Relaxed structures from a DFT study of an α-In2Se3-type monolayer of In2SSe2 (Se-In-S-In-Se from the bottom)

They can include metastable forms, forms that only their symmetry keeps from distorting, and reference structures, such as a clean host or a free molecule. Many lattices were held, and may come from another functional.

A free-standing sheet (2 In, 1 S and 2 Se atoms), relaxed in r2SCAN+rVV10 with the lattice free:
5
Lattice="3.4551 -1.9948 0 3.4551 1.9948 0 0 0 21" pbc="T T F"
Se 0 0 7.218
In 2.303 0 8.479
S 2.303 0 10.868
In 4.607 0 12.459
Se 0 0 13.782

A free-standing sheet (2 In, 1 S and 2 Se atoms), relaxed in r2SCAN+rVV10:
5
Lattice="3.4551 -1.9948 0 3.4551 1.9948 0 0 0 21" pbc="T T F"
Se 5.528 0 7.442
In 0.921 0 8.75
S 3.225 0 10.5
In 5.528 0 12.25
Se 0.921 0 13.558

A free-standing sheet (2 In, 1 S and 2 Se atoms), relaxed in r2SCAN+rVV10:
5
Lattice="3.4551 -1.9948 0 3.4551 1.9948 0 0 0 21" pbc="T T F"
Se 5.854 0 7.336
In 1.214 0 8.622
S 2.732 0 10.58
In 5.492 0 12.322
Se 0.831 0 13.64

A free-standing sheet (2 In, 1 S and 2 Se atoms), relaxed in r2SCAN+rVV10:
5
Lattice="3.4551 -1.9948 0 3.4551 1.9948 0 0 0 21" pbc="T T F"
Se 2.764 0 7.218
In 5.067 0 8.479
S 5.067 0 10.868
In 2.764 0 12.459
Se 0.461 0 13.781

A free-standing sheet (2 In, 1 S and 2 Se atoms), relaxed in r2SCAN+rVV10 with the lattice free:
5
Lattice="3.3791 -1.9509 0 3.3791 1.9509 0 0 0 21" pbc="T T F"
Se 5.407 0 7.384
In 0.901 0 8.737
S 3.154 0 10.5
In 5.407 0 12.263
Se 0.901 0 13.616

A free-standing sheet (2 In, 1 S and 2 Se atoms), relaxed in r2SCAN+rVV10 with the lattice free:
5
Lattice="3.4758 -2.0068 0 3.4081 1.8895 0 0 0 21" pbc="T T F"
Se 5.584 -0.163 7.349
In 0.976 -0.164 8.683
S 2.822 0.171 10.5
In 5.665 -0.07 12.317
Se 1.017 -0.048 13.651

A free-standing sheet (2 In, 1 S and 2 Se atoms), relaxed in r2SCAN+rVV10 with the lattice free:
5
Lattice="3.4542 -1.9444 0 3.4542 1.9444 0 0 0 21" pbc="T T F"
Se 5.707 0 7.341
In 1.057 0 8.665
S 2.777 0 10.523
In 5.629 0 12.317
Se 0.95 0 13.653

A free-standing sheet (2 In, 1 S and 2 Se atoms), relaxed in r2SCAN+rVV10 with the lattice free:
5
Lattice="3.457 -1.9959 0 3.457 1.9959 0 0 0 21" pbc="T T F"
Se 2.766 0 7.219
In 5.07 0 8.479
S 5.07 0 10.869
In 2.766 0 12.459
Se 0.461 0 13.78

A free-standing sheet (2 In, 1 S and 2 Se atoms), relaxed in r2SCAN+rVV10:
5
Lattice="3.4551 -1.9948 0 3.4551 1.9948 0 0 0 21" pbc="T T F"
Se 5.666 0.026 7.373
In 1.043 -0.022 8.678
S 2.838 0.223 10.5
In 5.608 -0.095 12.322
Se 0.968 -0.133 13.627

A free-standing sheet (2 In, 1 S and 2 Se atoms), relaxed in r2SCAN+rVV10 while held at one point of the path of reversal:
5
Lattice="3.4551 -1.9948 0 3.4551 1.9948 0 0 0 21" pbc="T T F"
Se 5.666 0.027 7.378
In 1.043 -0.021 8.683
S 2.837 0.221 10.505
In 5.608 -0.095 12.327
Se 0.968 -0.132 13.631

A free-standing sheet (2 In, 1 S and 2 Se atoms), relaxed in r2SCAN:
5
Lattice="3.4737 -2.0056 0 3.4737 2.0056 0 0 0 21" pbc="T T F"
Se 5.558 0 7.446
In 0.926 0 8.745
S 3.242 0 10.5
In 5.558 0 12.255
Se 0.926 0 13.554

A free-standing sheet (2 In, 1 S and 2 Se atoms), relaxed in r2SCAN:
5
Lattice="3.4737 -2.0056 0 3.4737 2.0056 0 0 0 21" pbc="T T F"
Se 0 0 7.164
In 2.316 0 8.414
S 2.316 0 10.807
In 4.631 0 12.401
Se 6.946 0 13.714

A free-standing sheet (2 In, 1 S and 2 Se atoms), relaxed in r2SCAN:
5
Lattice="3.4737 -2.0056 0 3.4737 2.0056 0 0 0 21" pbc="T T F"
Se 2.779 0 7.225
In 5.095 0 8.475
S 5.095 0 10.868
In 2.779 0 12.462
Se 0.463 0 13.775

A free-standing sheet (2 In, 1 S and 2 Se atoms), relaxed in r2SCAN with the lattice free:
5
Lattice="3.3945 -1.9598 0 3.3945 1.9598 0 0 0 21" pbc="T T F"
Se 5.431 0 7.386
In 0.905 0 8.731
S 3.168 0 10.5
In 5.431 0 12.269
Se 0.905 0 13.614

A free-standing sheet (2 In, 1 S and 2 Se atoms), relaxed in r2SCAN with the lattice free:
5
Lattice="3.497 -2.019 0 3.4261 1.8962 0 0 0 21" pbc="T T F"
Se 5.625 -0.163 7.348
In 0.989 -0.165 8.673
S 2.818 0.181 10.5
In 5.7 -0.081 12.327
Se 1.022 -0.059 13.652

A free-standing sheet (2 In, 1 S and 2 Se atoms), relaxed in r2SCAN with the lattice free:
5
Lattice="3.4739 -2.0055 0 3.4739 2.0055 0 0 0 21" pbc="T T F"
Se 0.001 0 7.164
In 2.316 0 8.415
S 2.316 0 10.807
In 4.631 0 12.4
Se 0 0 13.714

A free-standing sheet (2 In, 1 S and 2 Se atoms), relaxed in r2SCAN with the lattice free:
5
Lattice="3.4756 -2.0066 0 3.4756 2.0066 0 0 0 21" pbc="T T F"
Se 2.78 0 7.226
In 5.097 0 8.475
S 5.097 0 10.869
In 2.78 0 12.461
Se 0.463 0 13.773

A free-standing sheet (2 In, 1 S and 2 Se atoms), relaxed in r2SCAN:
5
Lattice="3.4737 -2.0056 0 3.4737 2.0056 0 0 0 21" pbc="T T F"
Se 5.739 0.076 7.359
In 1.085 0.028 8.651
S 2.822 0.243 10.5
In 5.613 -0.152 12.349
Se 0.951 -0.195 13.641

A free-standing sheet (2 In, 1 S and 2 Se atoms), relaxed in r2SCAN while held at one point of the path of reversal:
5
Lattice="3.4737 -2.0056 0 3.4737 2.0056 0 0 0 21" pbc="T T F"
Se 5.74 0.077 7.364
In 1.086 0.029 8.656
S 2.823 0.243 10.504
In 5.611 -0.154 12.354
Se 0.951 -0.196 13.646

A free-standing sheet (2 In, 1 S and 2 Se atoms), relaxed in PBEsol with the lattice free:
5
Lattice="3.449 -1.9913 0 3.449 1.9913 0 0 0 21" pbc="T T F"
Se 0 0 7.231
In 2.299 0 8.5
S 2.299 0 10.892
In 4.599 0 12.453
Se 0 0 13.782

A free-standing sheet (2 In, 1 S and 2 Se atoms), relaxed in PBEsol:
5
Lattice="3.449 -1.9913 0 3.449 1.9913 0 0 0 21" pbc="T T F"
Se 5.518 0 7.455
In 0.92 0 8.768
S 3.219 0 10.5
In 5.518 0 12.232
Se 0.92 0 13.545

A free-standing sheet (2 In, 1 S and 2 Se atoms), relaxed in PBEsol:
5
Lattice="3.449 -1.9913 0 3.449 1.9913 0 0 0 21" pbc="T T F"
Se 0.001 0 7.231
In 2.301 0 8.5
S 2.299 -0.001 10.892
In 4.598 0 12.453
Se 6.896 0 13.781

A free-standing sheet (2 In, 1 S and 2 Se atoms), relaxed in PBEsol:
5
Lattice="3.449 -1.9913 0 3.449 1.9913 0 0 0 21" pbc="T T F"
Se 5.755 0 7.372
In 1.125 0 8.667
S 2.765 0 10.553
In 5.552 0 12.293
Se 0.898 0 13.615

A free-standing sheet (2 In, 1 S and 2 Se atoms), relaxed in PBEsol:
5
Lattice="3.449 -1.9913 0 3.449 1.9913 0 0 0 21" pbc="T T F"
Se 2.759 0 7.225
In 5.058 0 8.494
S 5.058 0 10.887
In 2.759 0 12.447
Se 0.46 0 13.774

A free-standing sheet (2 In, 1 S and 2 Se atoms), relaxed in PBEsol with the lattice free:
5
Lattice="3.3679 -1.9445 0 3.3679 1.9445 0 0 0 21" pbc="T T F"
Se 5.389 0 7.389
In 0.898 0 8.752
S 3.143 0 10.5
In 5.389 0 12.248
Se 0.898 0 13.611

A free-standing sheet (2 In, 1 S and 2 Se atoms), relaxed in PBEsol with the lattice free:
5
Lattice="3.4729 -2.0051 0 3.3988 1.8768 0 0 0 21" pbc="T T F"
Se 5.571 -0.181 7.357
In 0.967 -0.178 8.699
S 2.815 0.167 10.5
In 5.662 -0.066 12.301
Se 1.02 -0.041 13.643

A free-standing sheet (2 In, 1 S and 2 Se atoms), relaxed in PBEsol with the lattice free:
5
Lattice="3.4474 -1.934 0 3.4474 1.934 0 0 0 21" pbc="T T F"
Se 5.655 0 7.356
In 1.012 0 8.692
S 2.788 0 10.51
In 5.653 0 12.299
Se 0.981 0 13.643

A free-standing sheet (2 In, 1 S and 2 Se atoms), relaxed in PBEsol with the lattice free:
5
Lattice="3.4514 -1.9927 0 3.4514 1.9927 0 0 0 21" pbc="T T F"
Se 2.761 0 7.227
In 5.062 0 8.494
S 5.062 0 10.887
In 2.761 0 12.446
Se 0.46 0 13.772

A free-standing sheet (2 In, 1 S and 2 Se atoms), relaxed in PBEsol:
5
Lattice="3.449 -1.9913 0 3.449 1.9913 0 0 0 21" pbc="T T F"
Se 5.64 0.005 7.391
In 1.026 -0.044 8.701
S 2.842 0.217 10.5
In 5.61 -0.07 12.299
Se 0.977 -0.108 13.609

A free-standing sheet (2 In, 1 S and 2 Se atoms), relaxed in PBEsol while held at one point of the path of reversal:
5
Lattice="3.449 -1.9913 0 3.449 1.9913 0 0 0 21" pbc="T T F"
Se 5.642 0.007 7.395
In 1.027 -0.042 8.706
S 2.842 0.216 10.504
In 5.608 -0.072 12.304
Se 0.976 -0.11 13.614

A free-standing sheet (2 In, 1 S and 2 Se atoms), relaxed in LDA with the lattice free:
5
Lattice="3.4153 -1.9718 0 3.4153 1.9718 0 0 0 21" pbc="T T F"
Se 0 0 7.251
In 2.277 0 8.514
S 2.277 0 10.891
In 4.554 0 12.439
Se 0 0 13.764

A free-standing sheet (2 In, 1 S and 2 Se atoms), relaxed in LDA:
5
Lattice="3.4153 -1.9718 0 3.4153 1.9718 0 0 0 21" pbc="T T F"
Se 5.465 0 7.474
In 0.911 0 8.783
S 3.188 0 10.5
In 5.465 0 12.217
Se 0.911 0 13.526

A free-standing sheet (2 In, 1 S and 2 Se atoms), relaxed in LDA:
5
Lattice="3.4153 -1.9718 0 3.4153 1.9718 0 0 0 21" pbc="T T F"
Se 0.002 0.001 7.25
In 2.279 0.001 8.513
S 2.276 -0.001 10.89
In 4.553 0 12.437
Se 6.829 0 13.762

A free-standing sheet (2 In, 1 S and 2 Se atoms), relaxed in LDA:
5
Lattice="3.4153 -1.9718 0 3.4153 1.9718 0 0 0 21" pbc="T T F"
Se 5.644 0 7.409
In 1.064 0 8.703
S 2.77 0 10.534
In 5.533 0 12.269
Se 0.927 0 13.585

A free-standing sheet (2 In, 1 S and 2 Se atoms), relaxed in LDA:
5
Lattice="3.4153 -1.9718 0 3.4153 1.9718 0 0 0 21" pbc="T T F"
Se 2.732 0 7.244
In 5.009 0 8.507
S 5.009 0 10.885
In 2.732 0 12.431
Se 0.455 0 13.755

A free-standing sheet (2 In, 1 S and 2 Se atoms), relaxed in LDA with the lattice free:
5
Lattice="3.3387 -1.9276 0 3.3387 1.9276 0 0 0 21" pbc="T T F"
Se 5.342 0 7.411
In 0.89 0 8.767
S 3.116 0 10.5
In 5.342 0 12.233
Se 0.89 0 13.589

A free-standing sheet (2 In, 1 S and 2 Se atoms), relaxed in LDA with the lattice free:
5
Lattice="3.4381 -1.985 0 3.3677 1.8631 0 0 0 21" pbc="T T F"
Se 5.515 -0.172 7.382
In 0.956 -0.169 8.718
S 2.802 0.159 10.5
In 5.601 -0.063 12.282
Se 1.007 -0.04 13.618

A free-standing sheet (2 In, 1 S and 2 Se atoms), relaxed in LDA with the lattice free:
5
Lattice="3.4134 -1.916 0 3.4134 1.916 0 0 0 21" pbc="T T F"
Se 5.575 0 7.384
In 0.979 0 8.717
S 2.781 0 10.502
In 5.609 0 12.279
Se 0.985 0 13.618

A free-standing sheet (2 In, 1 S and 2 Se atoms), relaxed in LDA with the lattice free:
5
Lattice="3.418 -1.9734 0 3.418 1.9734 0 0 0 21" pbc="T T F"
Se 2.734 0 7.246
In 5.013 0 8.507
S 5.013 0 10.885
In 2.734 0 12.431
Se 0.456 0 13.753

A free-standing sheet (2 In, 1 S and 2 Se atoms), relaxed in LDA:
5
Lattice="3.4153 -1.9718 0 3.4153 1.9718 0 0 0 21" pbc="T T F"
Se 5.57 -0.011 7.419
In 1.003 -0.058 8.725
S 2.833 0.205 10.5
In 5.56 -0.051 12.275
Se 0.973 -0.086 13.581

A free-standing sheet (2 In, 1 S and 2 Se atoms), relaxed in LDA while held at one point of the path of reversal:
5
Lattice="3.4153 -1.9718 0 3.4153 1.9718 0 0 0 21" pbc="T T F"
Se 5.571 -0.01 7.423
In 1.003 -0.056 8.729
S 2.832 0.204 10.505
In 5.56 -0.052 12.28
Se 0.973 -0.086 13.586

A free-standing sheet (2 In, 1 S and 2 Se atoms), loosely relaxed in r2SCAN+rVV10:
5
Lattice="3.4551 -1.9948 0 3.4551 1.9948 0 0 0 21" pbc="T T F"
Se 3.426 1.936 7.217
In 2.275 -0.058 8.478
S 2.272 -0.061 10.867
In 4.576 -0.054 12.457
Se 3.424 1.94 13.78

A free-standing sheet (4 In, 2 S and 4 Se atoms), loosely relaxed in r2SCAN+rVV10:
10
Lattice="3.4551 -1.9948 0 6.9102 3.9896 0 0 0 21" pbc="T T F"
Se 6.846 0.02 7.224
Se 10.297 2.016 7.226
In 2.237 0.023 8.486
In 5.695 2.014 8.486
S 2.241 0.019 10.874
S 5.699 2.012 10.874
In 4.561 0.018 12.464
In 8.011 2.014 12.469
Se 6.863 0.017 13.788
Se 10.315 2.016 13.788
